r²SCAN+rVV10 shifted to the HSE06 gap run on RbK3Ag2Sb2 (rubidium potassium silver antimonide) in Pm finished: principal refractive index at 589 nm (38° from a) = 2.81, refractive index n_b at 589 nm = 3.61, 589 nm refractive index for polarization 51° off the c-axis = 3.68
r²SCAN run on SrPdSi (strontium palladium silicide) in P2_1/c finished: ρλ along the worst axis = 46.3 ×10⁻¹⁶ Ω m²
r²SCAN run on ScCo3B in Pm-3m finished: average Bader volume of Sc = 9.9 Å^3, average Bader volume of Co = 13.1 Å^3, average Bader volume of B = 7.7 Å^3
r²SCAN run on CaRh6Ge3Sb in P-6m2 finished: hyperbolic bandwidth = 0.00 eV, absorptive part ε_2 of the interband dielectric function averaged from 800 to 2500 nm = 32